crystal  space group  functional  volume [Å^3/atom]
NaAuC₂  P4/mmm, tetragonal  PBEsol  18